Calculated properties

We ran LAK on r2SCAN geometries on InGaZnO₄ (R3m) with [Nb_In] = 7.7×10²⁰ cm⁻³ (6.25% of all In sites) (separate Ga and Zn layers, neutral dopants (periodic supercell), pristine r2SCAN lattice, site symmetry 3m, spin-orbit coupling excluded) (remark: not checked against measurements; another form is close in energy, and other methods may prefer it) and found that its average position of the lowest minority-spin Nb d state in the conduction band above E_VBM is 3.77 eV, its lower edge of the lowest minority-spin Nb d band in the conduction band relative to the VBM is 3.72 eV, its top of the lowest Nb d level in the minority-spin channel of the conduction band above the valence band maximum is 3.84 eV, its lowest minority-spin CB Nb d level occupation is 0.0 % and its percentage of the lowest minority-spin Nb d level in the conduction band residing on Nb is 71 %.

When a Ga atom (neighbours O at 1.81, 1.86, 1.86 and 1.88 Å; nearest metal Ga at 3.00 Å; 4.4 Å from the defect) at an O vacancy (charge +1; the missing O was bonded to 2 Ga and 1 Zn; nearest metals Ga at 1.7 Å, Ga at 2.5 Å, Zn at 2.6 Å, Ga at 2.9 Å and Ga at 3.5 Å) in amorphous In-Ga-Zn oxide (In:Ga:Zn = 1:4:1) is calculated with r²SCAN (remark: not checked against measurements; a learned potential made the glass; it may ionize in a larger cell; this method's Ga and In couplings were 30 to 70% too small in two measured radicals; the isotropic part lacks core polarization; this form is never the stable one in HSE06), the ⁶⁹Ga isotropic hyperfine coupling constant is 199 MHz, the ⁶⁹Ga hyperfine tensor eigenvalue closest to zero is 194 MHz, the ⁶⁹Ga hyperfine coupling A_yy (intermediate-magnitude principal value) is 194 MHz and the gallium-69 principal hyperfine parameter A of largest magnitude is 208 MHz.

When the homogeneous gas-phase protolytic reaction between SiH₃N(CH₃)₂ and CH₃CH₂OH producing SiH₃OCH₂CH₃ and HN(CH₃)₂ is calculated with transition-state theory with Eckart tunneling on ωB97M-V//ωB97X-D3(BJ) (remark: this method missed its lab check on rates), the log10 of the high-pressure-limit rate constant (cm³ molecule⁻¹ s⁻¹) at 100 °C is -22.7, the log10 of the high-pressure-limit rate constant (cm³ molecule⁻¹ s⁻¹) at 200 °C is -21.2, the log10 of the high-pressure-limit rate constant (cm³ molecule⁻¹ s⁻¹) at 300 °C is -20.2 and the log10 of the high-pressure-limit rate constant (cm³ molecule⁻¹ s⁻¹) at 400 °C is -19.5.

We ran HSE06 on a near-interface V_Ga at HfO₂/GaN(0001) (depth 3.5 Å in GaN, interface 1 = Ga-polar (0001) GaN meeting HfO₂, 4 N nearest neighbours) (remark: one site in one model; the defect moves or rebonds away from this site; includes a wider rearrangement of the stack; this method missed its lab check) and found that its vertical transition level relative to the valence band maximum of GaN, q = +3 → +2 is 2.40 eV, its Franck-Condon relaxation energy in charge state +2 after the vertical transition from +3 is 1.08 eV, its vertical transition level relative to the valence band maximum of GaN, q = +2 → +3 is 0.29 eV, its Franck-Condon relaxation energy in charge state +3 after the vertical transition from +2 is 1.03 eV and its ΔQ (+3/+2) is 2.9 amu^½ Å.